Calculated properties

SnH2F2 [C2/c], at 1 GPa
functional: HSE06+D3
remark: doubtful: it relaxed to a cell whose proportions differ from the given one's by over 8%
effective mass of electrons: 0.86 m_e

CaPbAl2O5 (calcium lead aluminum oxide) [Cm]
functional: PBEsol+D3
effective mass of electrons: 0.43 m_e

C3H8ClNO4 [P21/c], external pressure of 1 GPa
functional: SCAN+rVV10
effective mass of electrons: 1.24 m_e

RuFeP4 (ruthenium iron phosphide) [P2/m], biaxially strained by +1% in the (001) plane
functional: rMS-RPBEl
effective mass of electrons: 1.06 m_e

Rb2TlBr3 (rubidium thallium bromide) [Immm]
functional: DFT (PBEsol)
remark: doubtful
effective mass of electrons: 0.69 m_e

RuN3O3I [P63mc], cell parameters taken from RuN3O3Br
functional: rVV10
remark: doubtful
effective mass of electrons: 4.99 m_e

Rb2PdSSe [Cm]
functional: DFT (PBEsol)
remark: doubtful
effective mass of electrons: 0.66 m_e

n = 2 Ruddlesden–Popper Sr3Ti2O7
functional: DFT (PBEsol)
effective mass of electrons: 0.57 m_e

C10H6N4O4 [Fmmm]
functional: HISS
remark: doubtful
effective mass of electrons: 1.51 m_e

Ga4Al3Sb4As3 [Imm2]
functional: hybrid DFT (HSE06)
effective mass of electrons: 0.09 m_e

cristobalite-type PNO [I212121]
functional: r2SCAN+D3(BJ)
effective mass of electrons: 0.77 m_e

ScInS3 (scandium indium sulfide) [P2/m]
functional: DFT (PBEsol)
effective mass of electrons: 0.34 m_e